First-principles data

We ran r2SCAN+rVV10 on a bilayer with Bi2Se3 on top of HfSeS and found that its binding energy between the layers is 13.4 meV/Å^2, its interlayer separation is 3.37 Å and its interfacial dipole step ΔV is -0.0237 eV.